Calculated properties

Crystal	Space group	Case	Method	Remark	Result
rearranged, initially bare β-Si3N4(0001) with 2.0 N/nm² each replaced by 3 Cl	-	1.50 nm² cell	r2SCAN+rVV10	a rebuilt layer, which a real surface needn't reach	number of cleaved back bonds in the supercell 6
intermediate in the gas-phase formation of AlH(CH3)I and Al(CH3)I2 from AlH(CH3)2 and AlI3 via ligand exchange	-	singlet, with both the old and the new bonds	ωB97X-D3(BJ)	-	Al-C bond distance (bond that forms during the reaction) 2.06 Å; Al-C Mayer bond order (bond formed by the reaction) 0.76
reaction cyclo[CCHCHCHCH]* → CHCHCHCHC* on Ru/Si-terminated CsCl-type RuSi(110)	-	-	harmonic transition-state theory on RPBE//rev-vdW-DF2	the surface itself rearranges	log10 of the reverse rate constant in s⁻¹ at 300 °C 3.1
Ba1 Ni2 P2	I4/mmm	r2SCAN structure	LAK + Boltzmann transport with a constant mean free path	not checked against measurements	transverse orbital magnetoresistance Δρ/ρ at Bλ = 100 T nm (averaged over three axes) 0.96 %; transverse orbital magnetoresistance Δρ/ρ at Bλ = 1000 T nm (averaged over three axes) 34 %; three-axis-averaged longitudinal orbital magnetoresistance at Bλ = 100 T·nm 0.25 %; three-axis-averaged longitudinal orbital magnetoresistance at Bλ = 1000 T·nm 10 %
interstitial molecular O2 in amorphous indium zinc oxide (In:Zn = 1:2)	-	at a site beside a void where it rests at charge 0 as a triplet O2 molecule, with O bonded to no metal, and O bonded to Zn at 2.34 Å, Zn at 2.44 Å	HSE06	a learned potential made the glass; not checked against measurements, and a related check on crystals missed; one site in one model; includes a lasting rearrangement of the glass	trap depth Ec − Et (0/2−) 0.46 eV; trap depth Ec − Et (0/−) 0.67 eV
interstitial H in amorphous In-Ga-Sn-Zn oxide (In:Ga:Sn:Zn = 2:1:1:2)	-	charge -1, as a hydroxyl whose O is bonded to Zn at 1.90 Å, In at 2.26 Å, In at 2.27 Å, with the next O 1.47 Å from H	r2SCAN	a learned potential made the glass; this method's wavenumbers just missed their lab check	harmonic ν(O-H) 2199 cm^-1; R_O-H 1.045 Å; net Bader charge of H 0.63 e
W(CH2)(CH3) adsorbed on Si-terminated tetragonal WSi2(112)	-	-	RPBE//rev-vdW-DF2	the same calculation in rev-vdW-DF2 missed its lab check	formation energy referenced to solid W and gas-phase CH4 and H2 1.91 eV
an isolated pair of neutral Cd and Sn atoms	-	lowest electronic state found	scalar-relativistic r2SCAN	-	HOMO level at 0.8 Å separation -6.60 eV; HOMO level at 0.9 Å separation -6.78 eV; HOMO level at 1 Å separation -7.06 eV; HOMO level at 1.1 Å separation -5.65 eV; HOMO level at 1.2 Å separation -5.12 eV; HOMO level at 1.3 Å separation -5.20 eV
the gas-phase abstraction SiH4 + H → SiH3 + H2	-	-	ωB97X-D3(BJ)	-	r(Si–H) of the reacting bond in the first reactant 1.48 Å; Mayer bond order of the reacting Si-H bond in the first reactant 0.96; first reactant's Hirshfeld charge on silicon 0.29 e
gas-phase reaction MoOCl4 + Si(OH)(OSiH3)3 → Mo(OSi(OSiH3)3)(OH)Cl4	-	second reactant: a molecular model of a lone silanol; surface modeled: silica	ωB97X-D3(BJ)	-	separation in the product of the hydrogen and oxygen atoms whose bond was cleaved 4.11 Å; Mayer bond order of the broken H-O bond in the product 0.00; r(Mo–O) for the bond formed in the product 1.79 Å; Mayer bond order of the product's new molybdenum–oxygen bond 1.16; r(H–O) for the bond formed in the product 0.97 Å; Mayer bond order of the product's new hydrogen–oxygen bond 0.92
surface decomposition of MoCl5* to MoCl4* + Cl* on the Si termination of tetragonal-phase MoSi2(112)	-	-	RPBE//rev-vdW-DF2	the top lies below the separated reactants or products	forward activation barrier from the adsorbed reactant -0.14 eV; transition-state level on the energy profile, with the gas-phase reactant as zero -2.05 eV
amorphous mixed oxide of indium, gallium and zinc in the atomic proportions 1:2:1	-	Ga atom (bonded to 5 O; 3.15 Å from the defect) at an O vacancy holding one H (charge -1; as H on metal; the missing O was bonded to 3 Ga; nearest metals Ga at 1.4 Å, Zn at 2.0 Å, Ga at 2.3 Å, Zn at 3.0 Å and Ga at 3.2 Å)	r2SCAN	not checked against measurements; a learned potential made the glass; metals trap two of the electrons, and in HSE06 such forms are almost never as stable as charge +1; without the cell's charged background, about 0.2 eV higher per unit of positive charge; with the core hole its sign may differ	Ga 1s binding energy shift without final-state effects, relative to the Ga average in the defect-free film -0.30 eV; initial-state gallium 1s core-electron binding energy minus that of the same atom without the defect -0.10 eV